{"formula": "ordered Cd0.5Hg0.5S0.5Se0.5", "sg": "#156", "case": "-2.4% biaxial strain in the (0001) plane", "xc": "r2SCAN", "a [Å]": 4.167, "cell parameter along the c axis [Å]": 7.132, "ρ [g/cm^3]": 6.567, "mean distance to the closest neighbouring atom [Å]": 2.569, "d_min(S–first shell) [Å]": 2.542, "longest S bond length in the first coordination shell [Å]": 2.549}
{"formula": "ordered RbO2I0.25Cl0.75", "sg": "#44", "case": "+2% uniaxial strain along [010]", "xc": "r2SCAN", "a [Å]": 6.396, "lattice parameter b [Å]": 15.98, "cell parameter along the c axis [Å]": 6.493, "ρ [g/cm^3]": 3.518, "mean distance to the closest neighbouring atom [Å]": 1.976, "d_min(O–first shell) [Å]": 1.574}
{"formula": "CdO", "sg": "P63mc", "case": "at 4 GPa", "experimental value": "CdO (Fm-3m) at ambient pressure: density = 8.15 g/cm³ (293 K, crystalline)", "xc": "PBEsol", "a [Å]": 3.572, "cell parameter along the c axis [Å]": 11.41, "ρ [g/cm^3]": 6.767, "mean distance to the closest neighbouring atom [Å]": 2.169, "d_min(Cd–first shell) [Å]": 2.168, "longest Cd bond length in the first coordination shell [Å]": 2.185}
{"formula": "Nb3Ru", "sg": "#223", "xc": "r2SCAN", "a [Å]": 5.141, "ρ [g/cm^3]": 9.281, "mean distance to the closest neighbouring atom [Å]": 2.647, "d_min(Nb–first shell) [Å]": 2.571, "longest Nb bond length in the first coordination shell [Å]": 3.148}